Q: What does DFT-r2SCAN give for Ta migration by the vacancy mechanism in ZrN [Fm-3m] (rock-salt, on Zr's site, paired with a vacancy of Zr)?
A: The 3D migration barrier is 4.28 eV and the highest saddle-point energy for solute jumps is 4.28 eV.

Q: What does HSE06 on a learned potential's paths give for Se migration by the interstitial mechanism in CdZnSe2 [R3m] (path: the easiest)?
A: The migration barrier Em is 0.10 eV.

Task: estimate the RPA+ on HSE06's orbitals result for diffusion of the Ti_Ga-V_Ga complex in gallium nitride (GaN) (wurtzite, 2- charge state) (remark: this method missed its lab check).
Answer: diffusion barrier in the (0 0 1) plane 2.35 eV

Task: estimate the r²SCAN on a learned potential's paths result for oxygen vacancy (V_O) diffusion in Sr3SmRhO6 [R-3c, rhombohedral] (ion charge: -2, path: the easiest).
Answer: migration barrier Em 0.91 eV

Task: estimate the DFT-r2SCAN result for W migration by the interstitial mechanism in LiTaO3 [R3c] (rhombohedral, charge +6) (remark: In r2SCAN a form with the displaced host atom further from the guest, or the host further rearranged, lies up to 0.2 eV below the lowest compact form; In r2SCAN the search met a form with two or more host atoms on other elements' sites, 3.4 eV under the path's top; The lowest form's or the saddle's largest moves, in the smaller cell and then in HSE06, add up to over 0.8 Å, so HSE06's value is less sure).
Answer: 3D migration barrier 4.52 eV

Q: What does r²SCAN on a learned potential's paths give for barium diffusing interstitially in barium tetragermanate (BaGe4O9) [P321, trigonal] (ion charge: 2, path: the easiest)?
A: The migration barrier Em is 0.92 eV.

Q: What does DFT-r2SCAN give for sodium diffusing interstitially in calcium fluoride (CaF2) [Fm-3m, cubic] (fluorite-type, 1+ charge state)?
A: The 3D migration barrier is 2.54 eV.

Q: What does DFT-HSE06 give for zirconium diffusing interstitially in hafnium oxide (HfO2) (polar orthorhombic, 2+ charge state, unpaired electrons: 2) (remark: The search reached its limit of time before it had tried every likely hop, so a lower path is likelier than usual; r2SCAN's barrier changed by +0.51 eV from the smaller supercell to the larger, so it may not be converged in the cell's size; If the spin changes on the way, to 0 unpaired electrons, the barrier in r2SCAN could be as low as 2.00 eV; If the spin changes on the way, to 0 unpaired electrons, the barrier in HSE06 could be as low as 2.05 eV; r2SCAN's value in the smaller cell, where this and the later corrections are taken, differs from the larger cell's by 0.40 eV; this method missed its lab check)?
A: The diffusion barrier in the (0 1 0) plane is 2.84 eV.

Q: What does DFT-r2SCAN give for sodium diffusing interstitially in zirconium silicate (ZrSiO4) [I41/amd, tetragonal] (zircon-type, 1+ charge state)?
A: The migration energy along [0 0 1] is 0.17 eV and the upper-bound estimate of the three-dimensional migration energy barrier is 2.03 eV.

Q: What does HSE06 on a learned potential's paths give for gadolinium vacancy (V_Gd) diffusion in perovskite GdTiO3 (ion charge: 3, path: the easiest)?
A: The migration barrier Em is 2.95 eV.

Q: What does DFT-r2SCAN give for sulfur diffusing interstitially in boron nitride (BN) [P63/mmc, hexagonal] (hexagonal, 2- charge state)?
A: The migration energy in the (0 0 1) plane is 0.91 eV.

Q: What does DFT-r2SCAN give for diffusion of the Au_Ir-V_Ir complex in iridium (Ir) [Fm-3m, cubic] (fcc)?
A: The 3D migration barrier is 2.74 eV, the highest saddle-point energy for solute jumps is 1.27 eV, the activation energy for diffusion is 4.01 eV, the vacancy formation energy E_f is 1.58 eV and the Eb (solute–vacancy, positive = attractive) is 0.31 eV.